Calculated properties

Within HSE06, HgPbSe2Te2Zn2 in #8 (remark: without LO-TO splitting) is found to have a maximum zone-center phonon frequency (no LO-TO splitting) of 208 cm^-1.
AlCo2Si2 in #164 (-0.75% isotropic strain within the (10-10) plane) was studied in HSE06 (remark: without LO-TO splitting), where its maximum zone-center phonon frequency (no LO-TO splitting) equals 456 cm^-1.
CaIr2Zr in #123 (-3% isotropic strain within the (001) plane) was studied in HSE06 (remark: without LO-TO splitting), where its maximum zone-center phonon frequency (no LO-TO splitting) equals 266 cm^-1.
Within r²SCAN, Al2Ga4P5Sb in #156 (keeping the Ga4Al2As5Sb lattice) (remark: doubtful: differences from other cells or methods may come from unequal k-meshes, smearings or other settings; without LO-TO splitting) is found to have a maximum zone-center phonon frequency (no LO-TO splitting) of 391 cm^-1.
ScIn2AlN4 in Cmmm was studied in r²SCAN (remark: without LO-TO splitting), where its maximum zone-center phonon frequency (no LO-TO splitting) equals 668 cm^-1.
Within PET-OMat-S (machine-learned potential), L12 Pt3Sn in #221 (-1% isotropic strain within the (001) plane) (remark: without LO-TO splitting) is found to have a maximum zone-center phonon frequency (no LO-TO splitting) of 172 cm^-1.
Within PET-OMAD-S (machine-learned potential), AlCdRh2 in #225 (keeping the CdRh2In lattice) (remark: without LO-TO splitting) is found to have a maximum zone-center phonon frequency (no LO-TO splitting) of 211 cm^-1.
Ag2BaInSn in #44 was studied in PET-OMat-S (machine-learned potential) (remark: without LO-TO splitting), where its maximum zone-center phonon frequency (no LO-TO splitting) equals 146 cm^-1.
AlBaGa3 in #107 was studied in PBEsol (remark: without LO-TO splitting), where its maximum zone-center phonon frequency (no LO-TO splitting) equals 283 cm^-1.
Ag4BaMg2Sr5 in #139 was studied in PBEsol (remark: without LO-TO splitting), where its maximum zone-center phonon frequency (no LO-TO splitting) equals 163 cm^-1.
Ru3Al5 in Amm2 was studied in PBEsol (remark: without LO-TO splitting), where its maximum zone-center phonon frequency (no LO-TO splitting) equals 417 cm^-1.
Within LDA, Sb4Te4SeS in P2/m (remark: without LO-TO splitting) is found to have a maximum zone-center phonon frequency (no LO-TO splitting) of 183 cm^-1.
Within PET-OMAD-S (machine-learned potential), Heusler Pd2SnY (at a pressure of 7.5 GPa) (remark: without LO-TO splitting) is found to have a maximum zone-center phonon frequency (no LO-TO splitting) of 194 cm^-1.
Al3AsBP3 in #25 (+1.5% (001) biaxial strain, out-of-plane dimension fixed) was studied in PBEsol (remark: without LO-TO splitting), where its maximum zone-center phonon frequency (no LO-TO splitting) equals 620 cm^-1.
CNTi3V in #44 was studied in r²SCAN (remark: without LO-TO splitting), where its maximum zone-center phonon frequency (no LO-TO splitting) equals 707 cm^-1.
MgZr2Ir3 in P4/mmm was studied in PET-OMAD-S (machine-learned potential) (remark: without LO-TO splitting), where its maximum zone-center phonon frequency (no LO-TO splitting) equals 342 cm^-1.